DD-PBE0 run on interstitial O in amorphous InGaZnO4 of low density (4.75 g/cm³), at a site where it rests at charge 0 as a peroxide ion, with O bonded to Zn at 1.92 Å, In at 2.20 Å, and O bonded to In at 2.14 Å, In at 2.31 Å, Fermi level at the conduction band minimum, against ½O2 (remark: a learned potential made the glass; not checked against measurements, and a related check on crystals missed; one site in one model) finished: defect formation energy E^f[X^q] for q = -2 = -1.98 eV
ωB97M-V//ωB97X-D3(BJ) run on unimolecular decomposition of MgF2(g) to MgF(g) and F(g) (remark: not checked against measurements) finished: bond dissociation energy D_0 = 6.00 eV